CaCd3O4 (Pm-3m) | r2SCAN shifted to the HSE06 gap | long-wavelength refractive index: 2.16 | high-frequency relative permittivity: 4.67 | refractive index n (λ = 589 nm): 2.29 | optical absorption edge at 1 μm⁻¹ (direct transitions only): 2.44 eV | calculated absorption onset relative to the band gap: 1.21 eV | optical absorption edge at 10 μm⁻¹ (direct transitions only): 3.38 eV
Na2Tl2B10O17 (C2/c) | r2SCAN shifted to the HSE06 gap | long-wavelength refractive index: 1.64 | high-frequency relative permittivity: 2.69 | refractive index n (λ = 589 nm): 1.66 | long-wavelength Δn: 0.060 | Δn(589 nm): 0.061 | ν_d: 48
Tl2Hg3F8 (C2/m, no. 12) | r2SCAN shifted to the HSE06 gap | long-wavelength refractive index: 1.77 | high-frequency relative permittivity: 3.14 | refractive index n (λ = 589 nm): 1.84 | long-wavelength Δn: 0.009 | Δn(589 nm): 0.029 | ν_d: 14
Ce2HfSe5 (Pnma, no. 62) | r2SCAN shifted to the HSE06 gap | long-wavelength refractive index: 2.95 | high-frequency relative permittivity: 8.71 | refractive index n (λ = 589 nm): 3.26 | long-wavelength Δn: 0.107 | Δn(589 nm): 0.069 | optical absorption edge at 1 μm⁻¹ (direct transitions only): 1.47 eV
Cs2AgSrF6 (I4/mmm, no. 139) | r2SCAN shifted to the HSE06 gap | long-wavelength refractive index: 1.57 | high-frequency relative permittivity: 2.47 | refractive index n (λ = 589 nm): 1.61 | long-wavelength Δn: 0.051 | Δn(589 nm): 0.060 | optical absorption edge at 1 μm⁻¹ (direct transitions only): 2.66 eV
Rb2YPuS4 (P2/m, no. 10) | r2SCAN+rVV10 shifted to the HSE06 gap | long-wavelength refractive index: 2.16 | high-frequency relative permittivity: 4.66 | refractive index n (λ = 589 nm): 2.31 | long-wavelength Δn: 0.167 | Δn(589 nm): 0.276 | optical absorption edge at 1 μm⁻¹ (direct transitions only): 2.32 eV
C13H14Br2 (P-1, no. 2) | r2SCAN+rVV10 shifted to the HSE06 gap | long-wavelength refractive index: 1.70 | high-frequency relative permittivity: 2.88 | refractive index n (λ = 589 nm): 1.72 | long-wavelength Δn: 0.086 | Δn(589 nm): 0.094 | ν_d: 45
CuCrS2 (P3m1) | r2SCAN shifted to the HSE06 gap | long-wavelength refractive index: 3.31 | high-frequency relative permittivity: 11.0 | refractive index n (λ = 589 nm): 4.81 | long-wavelength Δn: 0.017 | Δn(589 nm): 0.506 | optical absorption edge at 1 μm⁻¹ (direct transitions only): 1.91 eV
Mn2SCl2 (P-3m1) | r2SCAN+rVV10 shifted to the HSE06 gap | long-wavelength refractive index: 2.09 | high-frequency relative permittivity: 4.35 | refractive index n (λ = 589 nm): 2.15 | long-wavelength Δn: 0.064 | Δn(589 nm): 0.077 | ν_d: 24
YNbO4 (P2/c, no. 13) | r2SCAN shifted to the HSE06 gap | long-wavelength refractive index: 2.10 | high-frequency relative permittivity: 4.42 | refractive index n (λ = 589 nm): 2.15 | long-wavelength Δn: 0.125 | Δn(589 nm): 0.137 | ν_d: 36
Ba2Ag2TeSe2 (C2/m, no. 12) | r2SCAN+rVV10 shifted to the HSE06 gap | long-wavelength refractive index: 2.57 | high-frequency relative permittivity: 6.62 | refractive index n (λ = 589 nm): 2.94 | long-wavelength Δn: 0.172 | Δn(589 nm): 0.312 | optical absorption edge at 1 μm⁻¹ (direct transitions only): 1.81 eV
CaDyCuTe3 (P2_1/m, no. 11) | r2SCAN+rVV10 shifted to the HSE06 gap | long-wavelength refractive index: 2.87 | high-frequency relative permittivity: 8.23 | refractive index n (λ = 589 nm): 3.34 | long-wavelength Δn: 0.123 | Δn(589 nm): 0.338 | optical absorption edge at 1 μm⁻¹ (direct transitions only): 1.93 eV